Computed values

H/Si(111) at 1 ML coverage (one H atop each surface Si), band of the antisymmetric C-H stretch of CH3 bonded to N (6 modes per cell) at the reacting site after the step Si-H* + Hf(NEtMe)4 → Si-Hf(NEtMe)3* + HNEtMe, cell area 1.2 nm²
functional: rev-vdW-DF2
remark: the product may have lower forms
mean length of the stretching bonds: 1.108 Å

bare Cu(100), ordered monolayer of the thiol C6H6S (R-SH → RS* + ½ H2, R = phenyl), 3.94 molecules per nm², 2 per cell
functional: r2SCAN+rVV10 on rev-vdW-DF2 geometries
remark: not checked against measurements
work function of the uncoated surface: 4.67 eV

a-GaZnO (Ga:Zn = 5:1), 15 O atoms (those within 4 Å of the defect) at an O vacancy holding one H (charge -1; as H on metal; the missing O was bonded to 3 Ga; nearest metals Ga at 1.3 Å, Ga at 2.0 Å, Ga at 2.4 Å, Ga at 3.0 Å and Ga at 3.5 Å)
functional: r2SCAN
remark: not checked against measurements; a learned potential made the glass; metals trap two of the electrons, and in HSE06 such forms are almost never as stable as charge +1; without the cell's charged background, about 0.2 eV higher per unit of positive charge
mean initial-state O 1s binding-energy shift (relative to the same atoms without the defect): -0.17 eV

O at an interstitial site in a-In2O3, charge -1, with O bonded to In at 2.21 Å, In at 2.24 Å, In at 2.26 Å, In at 2.26 Å
functional: r2SCAN
remark: a learned potential made the glass; a lower form of another sort isn't counted
Bader charge of that O: -1.17 e

m-zirconia, isotropic average
functional: HSE06 (partly with r2SCAN force constants) + Boltzmann transport (3- and 4-phonon and isotope scattering)
remark: not checked against measurements; the host's anharmonic force constants fit less well than usual
lattice thermal conductivity at 300 K (free paths limited by boundaries to 20 nm): 5.13 W/(m K)
lattice thermal conductivity at 300 K (free paths limited by boundaries to 100 nm): 7.67 W/(m K)
lattice thermal conductivity at 300 K (free paths limited by boundaries to 1000 nm): 10.2 W/(m K)

amorphous InGaZnO4 quenched at 270 K/ps, In atom (with a share of the trapped electrons; neighbours O at 2.17, 2.23, 2.35 and 2.37 Å; nearest metal Ga at 2.71 Å; 1.99 Å from the defect) at an O vacancy (charge 0; the missing O was bonded to 1 In and 2 Ga; nearest metals Ga at 1.7 Å, In at 2.0 Å, Ga at 2.1 Å, Ga at 3.0 Å and Zn at 3.3 Å)
functional: HSE06 on r2SCAN geometries
remark: such values missed their lab check, which had only other elements; a learned potential made the glass
quadrupole coupling C_Q of ¹¹⁵In: 267 MHz
field-gradient asymmetry η: 0.34

the gas-phase ion-pair formation e⁻ + Ni(CO)2(NCMe) → Ni(CO)(NCMe)⁻ + CO⁺ + e⁻, NCMe: acetonitrile
functional: PBE0-D3(BJ)//ωB97X-D3(BJ)
remark: not checked against measurements; the double hybrid and the other functionals disagree
thermochemical threshold energy at 0 K: 14.89 eV

polar orthorhombic HfO2 (space group 29) with cation-site Sc at 6.25% and compensating O vacancies on 1.56% of the O sublattice, ε_biax = +3%, (111) film, one Hf30Sc2O63 SQS, monodomain, axes: 1 long, 3 along P (P = 0 in fluorite)
functional: LDA
remark: not checked against measurements; functionals disagree widely
piezoelectric constant e33: -1.46 C/m²

Ru [P63/mmc], Mg on Ru's site at the I1 stacking fault on (0001)
functional: r2SCAN
Bader charge of Mg (on the site nearest the fault plane): 1.59 e
distance from Mg to its nearest atom (on the site nearest the fault plane): 2.711 Å
Bader charge of Mg (far from the fault): 1.60 e
distance from Mg to its nearest atom (far from the fault): 2.685 Å
relaxation volume (far from the fault): 2.4 Å³

the aqueous cleavage of the Si-Si bond of Si(SiH3)2(OH)-SiH3 (a cluster model of silicon) by acid hydrolysis with H3O⁺, 3 further explicit waters, etchant at 1 mol/L, direct path with no adduct
functional: DLPNO-CCSD(T)/CBS//B3LYP-D4 plus ωB97M-V/SMD solvation
remark: this method missed its lab check; probably too high, as the hydronium must stay beside the bond
Gibbs energy of the reactant complex relative to the separated reactants (25 °C): 29.2 kJ/mol
Gibbs energy of the transition state relative to the separated reactants (Si-O forms, Si-Si breaks and 3 H transfers, 25 °C): 176.0 kJ/mol
Gibbs energy of the product complex relative to the separated reactants (25 °C): -35.4 kJ/mol

gas-phase reaction Si(iBu)Cl3 → SiCl3 + iBu
functional: a collision-limit estimate on r2SCAN-D4//PBE0-D3(BJ)
remark: not checked against measurements
log10 of an upper bound on the high-pressure rate constant in s⁻¹ (200 °C): -17.9
log10 of an upper bound on the high-pressure rate constant in s⁻¹ (300 °C): -11.2
log10 of an upper bound on the high-pressure rate constant in s⁻¹ (400 °C): -6.5

the gas-phase reaction AlH2(NHMe) → AlH2 + NHMe
functional: a collision-limit estimate on ωB97M(2)//PBE0-D3(BJ)
remark: not checked against measurements
log10 of an upper bound on the high-pressure rate constant in s⁻¹ (200 °C): -28.9
log10 of an upper bound on the high-pressure rate constant in s⁻¹ (300 °C): -20.6
log10 of an upper bound on the high-pressure rate constant in s⁻¹ (400 °C): -14.9

isolated Ne⁰–Cl⁰ atom pair, lowest electronic state found, classical scattering, repulsive part of the potential, vs. center-of-mass energy
functional: scalar-relativistic Hartree-Fock
remark: not checked against measurements
momentum-transfer cross section (at 100 eV): 2.32 Å²
momentum-transfer cross section (at 300 eV): 1.31 Å²
momentum-transfer cross section (at 1000 eV): 0.603 Å²
momentum-transfer cross section (at 3000 eV): 0.239 Å²

decomposition of adsorbed BHN(CH3)2 to adsorbed N(CH3)2 and adsorbed BH on the Mo(111) surface
functional: rev-vdW-DF2
remark: this method missed its lab check
activation barrier from the adsorbed reactant: 0.71 eV

otherwise clean Si(001)-2×1, with one P atom just under the site, reaction BH2* → BH* + H* (decomposition of an adsorbed fragment; the group's H moves to a surface Si atom that is three or more bonds from its site, and its B atom bonds to a surface Si atom that is two bonds from its site) at the two atoms of one dimer (Si-BH2 and Si-H), 2.36 nm² cell
functional: transition-state theory on rev-vdW-DF2//r2SCAN+rVV10
remark: r2SCAN+rVV10 missed its lab check on barriers; its electronic state is in doubt; the surface rearranged as it relaxed
log10 of the rate constant of crossing the barrier in s⁻¹ (400 °C): 4.8
log10 of the rate constant of crossing the barrier in s⁻¹ (600 °C): 6.7
log10 of the rate constant of crossing the barrier in s⁻¹ (800 °C): 7.9
log10 of the rate constant of crossing the barrier in s⁻¹ (1000 °C): 8.7

a free-standing (101) film of 5 cation layers cut from tetragonal (P42/nmc) Hf0.5Zr0.5O2, indexed on a 3.6 × 3.6 × 5.2 Å cell, Hf and Zr in alternate planes, with 2 H2O taken up on each face per 45 Å² cell
functional: one-shot HSE06 on r2SCAN+rVV10 orbitals and geometries
remark: not checked against measurements
energy of the crystal that it was cut from relative to the bulk monoclinic (P21/c) phase: 125.9 meV per cation

WSi2 (C11b), (114)[1-10] symmetric tilt GB, C on Si site, one solute per 0.82 nm² of boundary area
functional: RPBE
remark: not checked against measurements
Rice-Wang change in the work of separation per solute atom (negative if embrittling) (solute at its most stable site on either fracture surface): -0.51 eV

gas-phase SnCl3⁺ production via e⁻ + Sn(SiCl3)Cl3 → SnCl3⁺ + SiCl3 + 2e⁻
functional: ωB97M-V//ωB97X-D3(BJ)
remark: not checked against measurements
thermochemical threshold energy at 0 K: 11.30 eV

a-MoO3 with 4.1 OH/nm² (Mo native oxide model), Hf(NO3)4 adsorbed, 1.46 nm² supercell
functional: r2SCAN+rVV10
remark: not checked against measurements; one patch of a glass that a learned potential made
molecular adsorption energy (negative if bound): -1.26 eV

Σ25 (534)[11-2] symmetric tilt grain boundary in CsCl-type RuAl
functional: LDA + Landauer transport
remark: the same calculation in r2SCAN missed its lab check on pure metals' clean boundaries; its magnetic state is unsure
specific resistance of one spin channel alone (spin up): 2.16 fΩ m²
specific resistance of one spin channel alone (spin down): 2.16 fΩ m²

4-layer stack of InSe in AbbA CaaC AbbA BccB stacking, registry given bottom first, anions in caps
functional: rev-vdW-DF2 with spin-orbit coupling
remark: not checked against measurements
share of the conduction band minimum on layer 1 from the bottom: 23 %
share of the conduction band minimum on layer 2 from the bottom: 25 %
share of the conduction band minimum on layer 3 from the bottom: 27 %
share of the conduction band minimum on layer 4 from the bottom: 25 %

F loss from adsorbed Mo(NH3)F5 to give Mo(NH3)F4* and F* on β-Mo2N(001) with Mo/N termination
functional: optB88-vdW//rev-vdW-DF2
remark: the same calculation in rev-vdW-DF2 missed its lab check
activation barrier from the adsorbed reactant: 0.19 eV

cobalt at the Σ5 [001](210) symmetrical tilt grain boundary in fcc rhodium, substituted for Rh, areal solute concentration 6.19 atoms/nm²
functional: PBEsol + Landauer transport
remark: the same calculation in r2SCAN missed its lab check on pure metals' clean boundaries; what a magnetic solute adds depends strongly on the functional; may not be converged
specific resistance of one spin channel alone (spin up): 0.963 fΩ m²
specific resistance of one spin channel alone (spin down): 0.980 fΩ m²

corundum (alumina), H at an interstitial site adjacent to a Cl substitutional on O (H_i–Cl_O), global-minimum configuration found for each charge state
functional: HSE06
remark: not checked against measurements
lowest principal value of the elastic dipole (positive if it expands the crystal) (charge +2, Fermi level at the valence band top): 14.7 eV
middle principal value of the elastic dipole (positive if it expands the crystal) (charge +2, Fermi level at the valence band top): 20.1 eV
highest principal value of the elastic dipole (positive if it expands the crystal) (charge +2, Fermi level at the valence band top): 43.9 eV

bare (010) surface of NiSi (space group Pnma, b < a and b < c), C atom (bonded to 3 H and C) of intact adsorbed EtCOOH, surface coverage 0.89 nm⁻²
functional: r2SCAN+rVV10
remark: the thin slab distorts; the surface is metastable, as it has a lower form; at best metastable, as a reacted form is lower; a bond of the surface opens
bond length C-H: 1.09 Å
bond length C-C: 1.52 Å
height above the adsorbate-free surface's top heavy atom: 3.2 Å

a-InGaO (In:Ga = 2:1), O atom (bonded to 2 In and 2 Ga at 1.86 to 2.45 Å), defect-free quenched configuration #2
functional: r2SCAN
remark: such values missed their lab check; a learned potential made the glass
quadrupole coupling C_Q of ¹⁷O: 4.53 MHz
field-gradient asymmetry η: 0.74

a-Si3N4 slab terminated by NH2 (4.3 nm⁻²) and NH (4.3 nm⁻²), reaction N-H* + MoO2Cl2 → N-MoO2Cl* + HCl at a full inhibitor layer of butyltrihydroxysilane (bound by Si(nBu)(OH)3 + NH2* → SiC4H11O3* + NH3; 3.4 per nm²), 1.16 nm² supercell
functional: r2SCAN+rVV10
remark: an unconfirmed saddle; one patch of a glass that a learned potential made; the slab has a lower form
Bader charge of the reacting N atom at the transition state: -1.65 e
Bader charge of the reacting H atom at the transition state: 0.40 e
Bader charge of the reacting Mo atom at the transition state: 2.51 e
Bader charge of the reacting Cl atom at the transition state: -0.36 e

iridium [Fm-3m, No. 225], Ag solute–vacancy exchange jump into a neighboring Ir site, jump vector (0, 0.5, 0.5) in fractional coordinates, jump length 2.72 Å
functional: RPBE + a wind-force scattering model
remark: the same calculation in r2SCAN missed its lab check; the calculated sign isn't robust; its sign is often wrong in transition metals
electron-wind coefficient K, the wind's effective charge times the resistivity (negative if pushed along the electron flow) (current along the jump): 0.000 μΩ cm

O_Se substitutional impurity in free-standing monolayer GeSe with a puckered honeycomb lattice
functional: r2SCAN+rVV10
remark: a lower bound, as the guest's own compounds aren't counted; not checked against measurements
formation energy when neutral (Ge-rich, with O from O2 gas): -1.66 eV
formation energy when neutral (Se-rich, with O from O2 gas): -1.49 eV

otherwise H-passivated Si(001)-2×1 surface, reaction Si2H6(g) → Si2H5* + H* (dissociative adsorption; Si2H5 goes to the Ge atom and H to the Si atom) at the two atoms of one dimer (bare Si and bare Ge), 2.36 nm² surface cell
functional: transition-state theory on rev-vdW-DF2//r2SCAN+rVV10
remark: r2SCAN+rVV10 missed its lab check on barriers
log10 of the rate of crossing the barrier in s⁻¹ (from the gas at 1 Torr, per free site, 400 °C): 2.3
log10 of the rate of crossing the barrier in s⁻¹ (from the gas at 1 Torr, per free site, 600 °C): 2.2
log10 of the rate of crossing the barrier in s⁻¹ (from the gas at 1 Torr, per free site, 800 °C): 2.2
log10 of the rate of crossing the barrier in s⁻¹ (from the gas at 1 Torr, per free site, 1000 °C): 2.2
log10 of the rate constant of crossing the barrier in s⁻¹ (from the adsorbed state, 400 °C): 10.2
log10 of the rate constant of crossing the barrier in s⁻¹ (from the adsorbed state, 600 °C): 10.7

orthorhombic-phase Hf0.5Zr0.5O2 with TiN(111) top and bottom electrodes, N atom (bonded to 6 Ti at 2.13 to 2.16 Å; 3.0 Å from the defect's centre; 3.5 Å into the electrode from the electrode's outer plane that the polarization points towards) at an N vacancy (3.5 Å into the electrode from the electrode's outer plane that the polarization points towards) in a stack
functional: LAK ΔSCF on r2SCAN geometries
remark: atoms' shifts narrowly missed their lab check; one small model of the interface; the stack's own moments are left out
core-level N 1s binding energy (from the Fermi level, calibrated to one measured line): 397.06 eV
core-level N 1s binding-energy shift (relative to the mean line inside the electrode without the defect): 0.08 eV

wurtzite GaN alloyed with Mg and Ti at 4.17% and 4.17% of the cation sites, respectively, zero stress, single Ga44Mg2Ti2N48 SQS, monodomain state
functional: HSE06
remark: the same calculation in r2SCAN+rVV10 missed its lab check
piezoelectric constant d33: 3.0 pm/V
piezoelectric constant d31: -1.4 pm/V
piezoelectric constant d15: -2.8 pm/V
piezoelectric constant d33,f of a clamped film (along c): 2.20 pm/V